Simulation summary

According to r2SCAN, LaV3O9 (P21/m) has an electronic permittivity by r2SCAN of 4.34.

At the r2SCAN level, hexagonal BaSn3O4 (P-62c) shows an electronic permittivity by r2SCAN of 5.49.